{"compound": "CuNa5N2", "space_group": "No. 139", "system": "uniaxial strain ∥ [001]: +0.5%", "method": "r²SCAN", "near-Fermi-level density of states (DOS, window half-width ≈ 0.2 eV) [states/eV per atom]": 0.380, "energy relative to the unstrained structure [meV atom⁻¹]": 0.213, "σ (uniaxial, tension positive) [GPa]": 0.572}
{"compound": "HfTi2Si3", "space_group": "P-1", "method": "HSE06", "remark": "doubtful: it includes the strain energy of another functional's geometry", "energy difference ΔE with respect to the C2 ordered configuration [meV atom⁻¹]": -1.795}
{"compound": "Na2CN2", "space_group": "C2/m", "method": "r²SCAN", "volume per atom [Å3/atom]": 13}
{"compound": "GaNi2Ru", "space_group": "No. 123", "system": "using the FeNi2Ga cell parameters", "method": "PBEsol+SOC", "remark": "doubtful", "largest on-site spin moment [μB]": 0.166}
{"compound": "RbLiPtF6", "space_group": "P-31c", "method": "HSE06", "theoretical electronic band gap [eV]": 5.0}
{"compound": "BiIn4As2Sb", "space_group": "No. 5", "method": "MACE-MPA-0 (machine-learned potential)", "E_form [eV/atom]": -0.1}
{"compound": "TiVSnS6", "space_group": "R3", "method": "BEEF-vdW", "volume per atom [Å3/atom]": 23}
{"compound": "FePd4Mg5", "space_group": "No. 123", "method": "HSE06", "total magnetic moment per atom [μ_B/atom]": 0.3}
{"compound": "zinc tungsten oxide", "space_group": "No. 13", "system": "(010)-plane biaxial strain: +2%", "method": "PBEsol", "effective mass of electrons [mₑ]": 1.75}
{"compound": "NiLaO6Cl", "space_group": "No. 149", "method": "r2SCAN+rVV10", "remark": "not the ground state", "total magnetic moment per atom [μ_B/atom]": 0.2}
{"compound": "CoRu3Sc2", "space_group": "No. 166", "method": "PBEsol+SOC", "total magnetic moment per atom [μ_B/atom]": 0.1}
{"compound": "Al7Ni3Pt2Co2", "space_group": "No. 123", "system": "(001)-plane biaxial strain: +2%", "method": "HSE06", "remark": "doubtful", "volume per atom [Å3/atom]": 12}
{"compound": "Al5GaP4As2", "space_group": "No. 8", "system": "(001)-plane biaxial strain: -2%", "method": "r²SCAN", "volume per atom [Å3/atom]": 21}
{"compound": "Mg2SrBa3Si4O14", "space_group": "No. 8", "method": "HSE06", "theoretical electronic band gap [eV]": 6.3}
{"compound": "SnGe2Pb2", "space_group": "Imm2", "method": "r²SCAN", "volume per atom [Å3/atom]": 33}
{"compound": "C15H10Te2", "space_group": "No. 2", "method": "LDA", "remark": "doubtful: it includes the strain energy of another functional's geometry", "E_form [eV/atom]": 0.1}